vacant O site with NH introduced, near the interface of amorphous HfO₂ on amorphous In₂O₃, 5.4 Å into the a-HfO₂ from interface 1 by DFT (r2SCAN) (remark: one site in one model; a metastable level in HSE06; the passivant doesn't stay bonded at the defect; includes a wider rearrangement of the stack; an unsure charge correction; its depth differs with its charge; the same calculation in HSE06 missed its lab check) => transition level above valence band of amorphous In2O3 (+6/+5) 0.78 eV, transition level above valence band of amorphous In2O3 (+5/+4) 0.30 eV, transition level above valence band of amorphous In2O3 (+4/+3) 0.81 eV